Computed values

CH3CH2CH2C adsorbed on Rh(211) by rev-vdW-DF2 → shortest bond from adsorbate C to surface Rh 2.10 Å, longest C-C bond length within the adsorbate 1.53 Å
Al(C2H5)2 adsorbed on Al-terminated Al3Ta(110) by r2SCAN+rVV10//rev-vdW-DF2 (remark: the same calculation in rev-vdW-DF2 missed its lab check) → formation energy (against Al(s), CH4(g) and H2(g)) 2.38 eV
bare Ru(0001) surface, full inhibitor layer of N,N-dimethylaniline (bound by PhNMe2 → C8H10N* + ½ H2), 1.57 nm² cell, 1.9 molecules per nm² by rev-vdW-DF2//r2SCAN+rVV10 (remark: r2SCAN+rVV10 missed its lab check on layers' densities and losses) → mean reaction energy per molecule -2.27 eV, reaction energy of putting back the most weakly held molecule -1.77 eV
InP (F-43m) with Te on 6.25% of the P sites (1.2×10²¹ cm⁻³), periodic array of neutral dopants, at the undoped r2SCAN+rVV10 lattice, site symmetry -43m by r2SCAN (remark: not checked against measurements) → mean nearest-neighbor distance of Te 2.845 Å, displacement of Te from the lattice site 0.00 Å, mean nearest-neighbor distance of the replaced atom in the undoped host 2.549 Å
β-Si3N4 [P63/m], B on Si's site next to C on Si's site, charge +1, Cs symmetry, local vibrational mode: the 2nd highest of 4 found about its light atoms by RPBE at r2SCAN's lattice (remark: further local modes may be missing) → harmonic wavenumber 1220 cm-1
single Hf atom on freestanding 1H-MoSe₂ monolayer with one Se vacancy in the top Se layer by RPBE on r2SCAN+rVV10 geometries (remark: not checked against measurements; from below, a trap on the path costs more to leave; the highest hop lies on one face, not in the crossing; assumes that the spin changes freely; leaving the opening costs more; this method shows no barrier at that structure) → barrier to pass through the sheet from where it lands (from below) -0.05 eV
O_ad on free-standing ML 2H-MoSe₂ by r2SCAN+rVV10 → most stable charge with Fermi level in mid gap 0.00 e
amorphous SiO2 with 4.1 OH per nm², Si atom (in C4H11O3Si; bonded to 3 O, and to O of the surface) of the adsorbed product of the step O-Si(OEt)3* + H2O → O-Si(OH)(OEt)2* + EtOH (earlier: Si(OEt)4 binds at O-H and loses OEt as EtOH), coverage 0.69 per nm² by r2SCAN ΔSCF on r2SCAN+rVV10 geometries (remark: its lab check passed, but had no case like this; one small patch, and a learned potential made the glass; the surface is metastable, as it has a lower form; the product may have lower forms) → core-level Si 2p3/2 binding energy (from the vacuum level of the adsorbate-free surface, calibrated to one measured line) 108.16 eV, core-level Si 2p3/2 binding-energy shift (relative to the substrate's own line) -0.70 eV, initial-state part of the Si 2p3/2 shift (relative to the substrate's own line) -0.93 eV, final-state (screening) part of the Si 2p3/2 shift (relative to the substrate's own line) 0.23 eV
aniline adsorbed on GaN(0001), with NH2 on three in four of the top Ga atoms and NH3 on the rest, coverage 0.95 per nm², intact by r2SCAN+rVV10 (remark: the slab has an unscreened polarization field) → net Bader charge on the adsorbate 0.01 e, vacuum level shift on adsorption 0.29 eV
gas-phase ion-pair formation e⁻ + AlCl3(PMe3) → AlCl2(PMe3)⁺ + Cl⁻ + e⁻ by B2GP-PLYP-D3(BJ)//ωB97X-D3(BJ) (remark: not checked against measurements) → thermochemical threshold energy at 0 K 7.35 eV
wurtzite BeO, Co replacing Be by r2SCAN with HSE06 band edges (remark: the carriers may be the host's own; a charge may not be stable; this method missed its lab check) → highest stable charge 2 e
underdense amorphous InGaZnO₄ of density 5.53 g/cm³, O atom (bonded to 1 In, 1 Ga and 2 Zn; 2.44 Å from the defect) at an O vacancy holding two H (charge 0; as two H on metals; the missing O was bonded to 2 In, 1 Ga and 1 Zn; nearest metals Ga at 1.7 Å, Zn at 2.1 Å, In at 2.5 Å, In at 2.8 Å and Ga at 2.9 Å) by LAK on r2SCAN geometries (remark: such values missed their lab check; a learned potential made the glass) → quadrupole coupling C_Q of ¹⁷O -3.09 MHz
amorphous TiO₂ surface with an OH density of 4.1 nm⁻², reaction O-[C5H13O2Si]* + MoCl5 → O-MoCl4* + [C5H13O2Si]Cl* at a full inhibitor layer of trimethoxy(propyl)silane (bound by Si(nPr)(OMe)3 + H* → SiC5H13O2* + CH4O; 2.0 per nm²), less one molecule per cell,, 1.46 nm² cell, gas at 10 Pa by transition-state theory on r2SCAN+rVV10 (remark: not checked against measurements; from a constrained structure, not a true saddle; one patch of a glass that a learned potential made; the true top may be higher; with estimated vibrations) → log10 of the prefactor of the reaction from the adsorbed state in s⁻¹ (400 °C) 13.2, log10 of the rate constant of the reaction from the adsorbed state in s⁻¹ (400 °C) 3.4
gaseous MoH(O)(SiH3O)Cl2 by ωB97X-D3(BJ) → dipole moment 2.31 D
H₂O on p(2×2)-O/Ir(111), 0.25 ML O in fcc hollows, coverage 0.98 per nm², intact by RPBE (remark: not checked against measurements) → adsorption energy (negative if bound) -0.25 eV
parallel-stacked PtSe₂ (top)/GaSe (bottom) bilayer in the AbbA BcA configuration, sites lettered from the bottom, anions in capitals, strained to a common lattice by r2SCAN+rVV10 (remark: not checked against measurements) → valence band maximum relative to the vacuum above (at 0.21 of the way from Γ to K) -5.765 eV, share of the valence band maximum on layer 1 from the bottom 41 %, share of the valence band maximum on layer 2 from the bottom 59 %, conduction band minimum relative to the vacuum above (at 0.48 of the way from Γ to M) -4.403 eV, share of the conduction band minimum on layer 1 from the bottom 5 %, share of the conduction band minimum on layer 2 from the bottom 95 %
F interstitial in amorphous In-Ga-O (In:Ga = 3:1), at a site where it rests at charge -1 as a fluoride ion, with F bonded to In at 2.07 Å, In at 2.08 Å, Fermi level at the conduction band minimum, against ½F2 by HISS (remark: a learned potential made the glass; not checked against measurements; one site in one model) → formation energy (charge -1) -3.53 eV
SiH3(NMe2) adsorbed on bare GaAs(110), coverage 0.74 per nm², intact by r2SCAN+rVV10 → shortest bond from adsorbate N to surface Ga 2.18 Å, largest change in Si-N bond length on adsorption 0.087 Å, largest change in C-N bond length on adsorption 0.037 Å, largest change in Si-H bond length on adsorption -0.013 Å
InAs:Cd (F-43m, N_Cd = 6.6×10²⁰ cm⁻³, 3.7% of In sites), periodic array of neutral dopants, at the undoped r2SCAN+rVV10 lattice, no spin-orbit coupling by LAK on r2SCAN geometries (remark: not checked against measurements) → Fermi level below the valence band edge (undoped host with as many holes in jellium) 0.195 eV
the aqueous cleavage of the Si-C bond of Si(OH)3-CH2SiH3 (a cluster model of SiC or SiCO) by OH⁻, 2 further explicit waters, etchant at 1 mol/L, associative path by LC-ωPBE-D3(BJ)/SMD//B3LYP-D4 (remark: this method missed its lab check; the change with temperature is unreliable) → log10 of the Eyring rate per bond in s⁻¹ (80 °C, 1 mol/L of etchant) -3.4
the gas-phase reaction WEt5 → WHEt4 + C2H4 by ωB97M(2)//PBE0-D3(BJ) (remark: not checked against measurements) → activation enthalpy at 298 K (one step) 88.1 kJ/mol
interstitial O at the Σ7 (321)[-111] symmetric tilt grain boundary in bcc W, one O atom per 0.38 nm² of boundary, pulled along its normal at 0 K with the lateral lattice held, 60-site bicrystal 5.5 Å across at its narrowest with boundaries 13 Å apart, strain counted from the clean bicrystal's length, tension positive by PBEsol → normal stress (at 0% strain) -7.1 GPa, normal stress (at 3% strain) 6.6 GPa, normal stress (at 6% strain) 17.8 GPa, normal stress (at 9% strain) 26.2 GPa, normal stress (at 10.5% strain) 29.4 GPa, normal stress (at 11.25% strain) 30.6 GPa
gas-phase fragmentation of HfCl(OH)⁺ to Cl⁺ and neutral Hf(OH) by ωB97M-V//ωB97X-D3(BJ) (remark: not checked against measurements) → dissociation energy at 0 K 11.01 eV
an extra Ba atom in organosilicate glass (SiCOH) with CH2 as a quarter of its bridges, charge +1, mean over cells' lowest sites by r2SCAN (remark: this method missed its lab check; the glass is a bond-switching model) → distance from Ba to its nearest atom 2.80 Å